Calculated properties

Calculations on the reaction Ni(CH2CHCH2)(Cp)* → Ni(Cp)* + CH2CHCH2* on Al/Ni-terminated NiAl(110) precovered with 2.1 CH3CH(CH2)CH3 per nm² (A = 0.94 nm²) with harmonic transition-state theory on RPBE//rev-vdW-DF2 (remark: the path may rise further; only an estimate, as no saddle converged; may be too fast, as any rise to the separated fragments isn't counted) yield a log10 of the unblocked reaction probability per gas-surface encounter at 300 °C (no blocking by the layer) of -21.8.
Calculations on SiF3N(CH3)2(ads) → N(CH3)2(ads) + SiF3(ads) on PtSi(011) with Si termination, axes b < a < c with harmonic transition-state theory on rev-vdW-DF2 (remark: this method missed its lab check on barriers) yield a log10 of the reaction probability per incident gas molecule at 300 °C of -1.9.
With harmonic transition-state theory on rev-vdW-DF2, we obtain for the reaction IrCp(CO)2* → IrCp(CO)* + CO* on Ir(211) precovered with 7.7 O per nm² (A = 1.82 nm²) (remark: this method missed its lab check on clean surfaces' barriers; may be too fast, as any rise to the separated fragments isn't counted) a log10 of the unblocked reaction probability per gas-surface encounter at 300 °C (no blocking by the layer) of 0.0.
Calculations on the surface step H2* → 2 H* over Al-terminated Al3Ti(110) carrying 11.4 Cl per nm² (A = 1.4 nm²) with harmonic transition-state theory on rev-vdW-DF2 (remark: this method missed its lab check on clean surfaces' barriers; the layer has a lower arrangement that the search missed; the barrier may be far too high, as the path may not begin at the reactant's lowest pose; the surface itself rearranges; may include a further rebuilding of the surface; a lower path may have been missed; DFT didn't follow the whole path) yield a log10 of the unblocked reaction probability per gas-surface encounter at 300 °C (no blocking by the layer) of -7.2.